According to RPBE//r2SCAN+rVV10, the etch step (*N)(*O)2SiF + HF(g) → (*N)(*O)SiF2 + *OH (HF breaking the Si-O back bond, with a neighbouring group of the surface as the proton's relay) on amorphous Si2N2O terminated with 1.7 NH2, 3.4 OH and 3.4 NH groups per nm² (at the Si that starts bonded to F at 1.59, O at 1.62, O at 1.62 and N at 1.70 Å, whose 1.62 Å bond breaks, 1.18 nm² cell) (remark: not checked against measurements; its edge-sharing tetrahedra may be unusually reactive; one patch of a glass that a learned potential made; one site of one small amorphous model; the surface is metastable, as it has a lower form) has a reaction energy ΔE_r (product relative to isolated reactants) of 0.02 eV. At the optB88-vdW//rev-vdW-DF2 level, the reaction [CH3][N]1[Si]2[N]([CH3])[C]12[CH3]* → cyclo[C(CH3)N(CH3)SiN(CH3)]* on Ni/Si-terminated NiSi(010) (axes b < a < c) (remark: not checked against measurements) shows a reaction energy relative to isolated adsorbed species, without coadsorbate interactions of 0.08 eV. At the RPBE//rev-vdW-DF2 level, SiH3CH3* → CH3* + SiH3* on the Co/Si-terminated CoSi(100) surface with 20.5 preadsorbed Co atoms/nm² (1.17 nm² cell) (remark: not checked against measurements; a pose with a barely broken bond is lower; an adsorbed state may be short-lived; it may split as it lands) shows a reaction energy relative to isolated adsorbed species, without coadsorbate interactions of -0.25 eV. At the PBE0-D3(BJ) on r2SCAN+rVV10 geometries level, the reaction Ge-Se + CH3OH → Ge-OCH3 + H-Se of one molecule with one Ge-Se bond in glassy GeSe (at one 2.42 Å bond picked as typical, with the attacked Ge bonded to 3 Se and 1 Ge, and the leaving Se to 2 Ge at an angle of 93° to the bond) (remark: the same calculation in r2SCAN+rVV10 missed its lab check on reaction energies; a learned potential made the glass; other bonds change too) shows a reaction energy relative to the gas-phase molecule and the pristine glass (negative = exothermic) of 1.59 eV. According to r2SCAN+rVV10//rev-vdW-DF2, the reaction Hf(CH3)2Cp2* + H* → Hf(CH3)Cp2* + CH4* on Si-terminated HfSi(210) (axes b < c < a) (remark: this method puts whole depositions too far uphill) has a reaction energy relative to isolated adsorbed species, without coadsorbate interactions of -0.87 eV. According to RPBE//rev-vdW-DF2, the reaction Cu(hfac)2* → Cu(hfac)* + hfac* on Al/Cu-terminated θ-CuAl2(101) (hfac: hexafluoroacetylacetonate) (remark: this method puts whole depositions too far uphill; a bond is so stretched that an adsorbate may be little more than its pieces; the surface itself rearranges) has a reaction energy relative to isolated adsorbed species, without coadsorbate interactions of -0.45 eV. According to rev-vdW-DF2, CH3CH2OH* → CH3CH2O* + H* on Rh(111) precovered with 3.0 CH2CHCH2/nm² (1.01 nm² cell) (remark: not checked against measurements) has a reaction energy relative to isolated adsorbed species, without coadsorbate interactions of -0.18 eV. According to optB88-vdW//rev-vdW-DF2, the reaction Zr(CH3NCH2)(N(CH3)2)3* → Zr(N(CH3)2)3* + CH3NCH2* on Al-terminated D023-ZrAl3(110) (remark: this method puts whole depositions too far uphill) has a reaction energy relative to isolated adsorbed species, without coadsorbate interactions of 0.16 eV. At the r2SCAN+rVV10//rev-vdW-DF2 level, Al(N(CH3)2)Cl* decomposition to AlCl* and N(CH3)2* on the Al termination of NiAl(100) (remark: this method puts whole depositions too far uphill) shows a reaction energy relative to isolated adsorbed species, without coadsorbate interactions of -0.13 eV. At the rev-vdW-DF2 level, the reaction MoH2Cp2* → MoH2(Cp)* + (Cp)* on Mo(110) (remark: this method puts whole depositions too far uphill; an adsorbate's ring lies on the surface, and has nearly left its metal) shows a reaction energy relative to isolated adsorbed species, without coadsorbate interactions of -0.31 eV. At the PBE0-D3(BJ) on r2SCAN+rVV10 geometries level, the reaction Si-O + HBr → Si-Br + H-O of one molecule with one Si-O bond in organosilica glass (SiCOH) with Si:CH3 = 3:1 (model composition Si30C10O55H30) (at one 1.62 Å bond picked for a low transition state, with the attacked Si bonded to 4 O, and the leaving O to 2 Si at an angle of 122° to the bond) (remark: the same calculation in r2SCAN+rVV10 missed its lab check on reaction energies; the glass is a bond-switching model; the attacked bond doesn't fully break) shows a reaction energy relative to the gas-phase molecule and the pristine glass (negative = exothermic) of 0.24 eV. At the optB88-vdW//rev-vdW-DF2 level, the surface reaction Ir(CH2CHCH2)2(ads) + H(ads) → Ir(CH2CHCH2)(ads) + CH3CHCH2(ads) on Ir(100) (remark: this method puts whole depositions too far uphill) shows a reaction energy relative to isolated adsorbed species, without coadsorbate interactions of 0.24 eV. At the rev-vdW-DF2 level, the reaction NiCp2* → Ni(Cp)* + (Cp)* on Ni(111) (remark: this method puts whole depositions too far uphill) shows a reaction energy relative to isolated adsorbed species, without coadsorbate interactions of -1.81 eV. At the r2SCAN+rVV10 level, the etch step *RuF3 + *F → RuF4(g) (the Ru is an adatom, and takes F from the terrace) on RuAl(110) with 1.0 F per nm² on its terrace (1.00 nm² cell) (remark: not checked against measurements; r2SCAN+rVV10's magnetism here may be an artefact) shows a ΔE_rxn with the product adsorbed in its lowest-energy form found of 0.48 eV. At the r2SCAN+rVV10//rev-vdW-DF2 level, Si3H8(ads) → SiH3SiH2SiH2(ads) + H(ads) on NiSi2(111) (Si termination, Cl precoverage 8.7 nm⁻²) (1.15 nm² cell) (remark: not checked against measurements; the surface itself rearranges; the layer rearranges into a higher form than its reference, and a lower one may exist) shows a reaction energy relative to isolated adsorbed species, without coadsorbate interactions of 0.72 eV. According to r2SCAN+rVV10//rev-vdW-DF2, the loss of one F atom from adsorbed Hf(NH2)F2 to the Hf/N-terminated HfN(100) surface, leaving Hf(NH2)F* and F* (remark: this method puts whole depositions too far uphill) has a reaction energy relative to isolated adsorbed species, without coadsorbate interactions of 0.13 eV. According to rev-vdW-DF2//r2SCAN+rVV10, the reaction PHC(CH3)3* → PH* + H* + CH2C(CH3)2(g) (β-hydride elimination; the group's β H atom goes to a surface Ge atom that is two bonds from its site) at the two atoms of one dimer (Ge-PHC(CH3)3 and Ge-H) on (001)-(2×1) surface of Si with a Ge surface layer one atom thick, clean away from the reaction site (2.36 nm² cell) (remark: not checked against measurements) has an energy change of reaction, final state = separated products of 1.45 eV, a surface reaction energy excluding product desorption of 1.04 eV and a desorption energy of the gaseous product of 0.41 eV. According to RPBE//rev-vdW-DF2, the elementary step Me-amd* → CH3NC(CH3)NCH2* + H* on Co(0001) (Me-amd: N,N'-dimethylacetamidinate) (remark: not checked against measurements) has a reaction energy relative to isolated adsorbed species, without coadsorbate interactions of 0.08 eV. At the PBE0-D3(BJ) on r2SCAN+rVV10 geometries level, the reaction Zr-O + HBr → Zr-Br + H-O of one molecule with one Zr-O bond in amorphous Zr2Al2O7 (lowest found in a search over such bonds) (remark: the same calculation in r2SCAN+rVV10 missed its lab check on reaction energies; a learned potential made the glass; the search is unsure in glasses with a metal; the attacked bond doesn't fully break) shows a reaction energy relative to the gas-phase molecule and the pristine glass (negative = exothermic) of -0.66 eV. At the optB88-vdW//rev-vdW-DF2 level, SiH(CH3)2* → Si(CH3)2* + H* on Pt(111) (remark: not checked against measurements) shows a reaction energy relative to isolated adsorbed species, without coadsorbate interactions of -0.96 eV. At the r2SCAN+rVV10//rev-vdW-DF2 level, Ti(CH3CH(CH2)O)* → Ti* + CH3CH(CH2)O* over the Si/Ti-terminated Ti5Si3 (0001) surface (remark: this method puts whole depositions too far uphill; run without spin, with rev-vdW-DF2's change with spin added; the program warned about an electronic state) shows a reaction energy relative to isolated adsorbed species, without coadsorbate interactions of 0.46 eV. According to r2SCAN+rVV10, the etch step *Al + *NH2 + HCl(g) → *Al-Cl + NH3(g) (HCl turning NH2 into NH3; once the site has reacted with 1 HCl) on AlN(10-10) with each surface Al terminated by one F and each surface N by one H (0.93 nm² cell) (remark: not checked against measurements; includes the relief of any strain from the step before) has an overall reaction energy (isolated reactants to isolated products) of -0.61 eV and an energy of reaction from infinitely separated reactants to surface-bound products prior to desorption of -0.53 eV. At the HSE06-D3(BJ)//r2SCAN+rVV10 with a ωB97M-V cluster correction level, the etch step (*Ge)3GeCl + Cl2(g) → (*Ge)2GeCl2 + *GeCl (Cl2 breaking the Ge-Ge back bond) on H/Ge(111) at a coverage of one H on every top-layer Ge atom (1.25 nm² cell) (remark: not checked against measurements; a ligand bridges two atoms, which the equation doesn't show; other bonds change too) shows a reaction energy ΔE_r (product relative to isolated reactants) of -0.44 eV. At the rev-vdW-DF2 level, the reaction Ti(CH3CH(CH3)OH)(NH2)* → Ti(NH2)* + CH3CH(CH3)OH* on N/Ti-terminated TiN(100) (remark: this method puts whole depositions too far uphill) shows a reaction energy relative to isolated adsorbed species, without coadsorbate interactions of 0.30 eV.